* Ta2Nb4CN5 (Pmm2), Hf substituting for Ta (next to 6 N), 1 in 8: PET-OMAD-S (machine-learned potential) substitutional energy -0.55 eV